First-principles data

boron at the Σ9 (114)[1-10] symmetric tilt grain boundary in bcc molybdenum (one impurity atom per 0.84 nm²) was studied in RPBE (remark: the same calculation in r2SCAN missed its lab check), where its minimum segregation energy over all sites, relative to an interstitial site in bulk Mo (negative if bound) equals -3.19 eV.